Calculated properties

AlIn2Y (space group P4/mmm, #123) / optB88-vdW (remark: without LO-TO splitting) / ω_max(Γ) 203 1/cm
Pt2SSe (space group P-4m2, #115), -2% strain applied along the [110] axis / HSE06 hybrid DFT (remark: without LO-TO splitting) / ω_max(Γ) 438 1/cm
Fe4Cr (space group I4/mmm, #139) / PET-OMat-S (machine-learned potential) (remark: without LO-TO splitting) / ω_max(Γ) 295 1/cm
Lu2O2Te (space group P-3m1) / DFT (PBEsol) (remark: without LO-TO splitting) / ω_max(Γ) 465 1/cm